DFT results

an interstitial O2 molecule in amorphous InGaZnO4 of low density (4.75 g/cm³), at a site beside a void where it rests at charge 0 as a triplet O2 molecule, with O bonded to no metal, and O bonded to no metal / HSE06 (remark: a learned potential made the glass; not checked against measurements, and a related check on crystals missed; one site in one model; includes a lasting rearrangement of the glass) / (0/2-) level's depth below the conduction band minimum 0.19 eV / (-/2-) level's depth below the conduction band minimum -0.26 eV